compound & system & theory & result \\
\hline
intermediate in the aqueous cleavage of the Hf-N bond of Hf(OH)3-NHHf(OH)3 (a cluster model of the oxidised surface of a nitride of Hf) by F⁻ & 3 further explicit waters, etchant at 1 mol/L, a path on which the metal first binds the new group; at this point: with the bond whole and a new group other than water on the metal & ωB97M-V/SMD//B3LYP-D4 & Hf-N Wiberg bond order (bond to the leaving group) 0.45; intrinsic atomic orbital charge on the central Hf 1.73 e; intrinsic atomic orbital charge on the leaving N -1.00 e; Hf-F Wiberg bond order (new bond) 0.60 \\
first transition state in the aqueous cleavage of the Hf-N bond of Hf(OH)3-NHHf(OH)3 (a cluster model of the oxidised surface of a nitride of Hf) by H3PO4 & 3 further explicit waters, etchant at 1 mol/L, a path on which the metal first binds the new group; at this point: Hf-O forms & ωB97M-V/SMD//B3LYP-D4 & Hf-N Wiberg bond order (bond to the leaving group) 0.48; intrinsic atomic orbital charge on the central Hf 1.80 e; intrinsic atomic orbital charge on the leaving N -0.98 e; Hf-O Wiberg bond order (forming bond) 0.04 \\
intermediate in the aqueous cleavage of the Hf-N bond of Hf(NH2)3-NHHf(NH2)3 (a cluster model of a nitrogen-rich nitride of Hf) by HF with H3O⁺ & 3 further explicit waters, etchant at 1 mol/L, its parts already together, a path on which the metal first binds the new group; at this point: with the bond whole and a new group other than water on the metal & ωB97M-V/SMD//B3LYP-D4 & Hf-N Wiberg bond order (bond to the leaving group) 0.50; intrinsic atomic orbital charge on the central Hf 1.67 e; intrinsic atomic orbital charge on the leaving N -0.93 e \\
the second transition state in the aqueous cleavage of the Hf-N bond of Hf(NH2)3-NHHf(NH2)3 (a cluster model of a nitrogen-rich nitride of Hf) by HF with H3O⁺ & 3 further explicit waters, etchant at 1 mol/L, its parts already together, a path on which the metal first binds the new group; at this point: Hf-N breaks & ωB97M-V/SMD//B3LYP-D4 & Hf-N Wiberg bond order (bond to the leaving group) 0.09; intrinsic atomic orbital charge on the central Hf 1.72 e; intrinsic atomic orbital charge on the leaving N -0.98 e \\
intermediate in the aqueous cleavage of the Hf-N bond of Hf(OH)3-NHHf(OH)3 (a cluster model of the oxidised surface of a nitride of Hf) by H3PO4 & 3 further explicit waters, etchant at 1 mol/L, a path on which the metal first binds the new group; at this point: with the bond whole and a new group other than water on the metal & ωB97M-V/SMD//B3LYP-D4 & Hf-N Wiberg bond order (bond to the leaving group) 0.48; intrinsic atomic orbital charge on the central Hf 1.71 e; intrinsic atomic orbital charge on the leaving N -0.96 e \\
first transition state in the aqueous cleavage of the Hf-N bond of Hf(OH)3-NH2 (a cluster model of the oxidised surface of a nitride of Hf) by HF with H3O⁺ & 3 further explicit waters, etchant at 1 mol/L, its parts already together, a path on which the metal first binds the new group; at this point: Hf-F forms & ωB97M-V/SMD//B3LYP-D4 & Hf-N Wiberg bond order (bond to the leaving group) 0.41; intrinsic atomic orbital charge on the central Hf 1.75 e; intrinsic atomic orbital charge on the leaving N -0.78 e; Hf-F Wiberg bond order (forming bond) 0.10 \\
intermediate in the aqueous cleavage of the Hf-N bond of Hf(OH)3-NHHf(OH)3 (a cluster model of the oxidised surface of a nitride of Hf) by HF with H3O⁺ & 3 further explicit waters, etchant at 1 mol/L, its parts already together, a path on which the metal first binds the new group; at this point: with the bond whole and a new group other than water on the metal & ωB97M-V/SMD//B3LYP-D4 & Hf-N Wiberg bond order (bond to the leaving group) 0.40; intrinsic atomic orbital charge on the central Hf 1.78 e; intrinsic atomic orbital charge on the leaving N -0.98 e; Hf-F Wiberg bond order (new bond) 0.69 \\
the intermediate in the aqueous cleavage of the Hf-N bond of Hf(OH)3-NH2 (a cluster model of the oxidised surface of a nitride of Hf) by HCl & 3 further explicit waters, etchant at 1 mol/L, its parts already together, a path on which the metal first binds the new group; at this point: with the bond whole and a new group other than water on the metal & ωB97M-V/SMD//B3LYP-D4 & Hf-N Wiberg bond order (bond to the leaving group) 0.34; intrinsic atomic orbital charge on the central Hf 1.61 e; intrinsic atomic orbital charge on the leaving N -0.80 e; Hf-Cl Wiberg bond order (new bond) 0.60 \\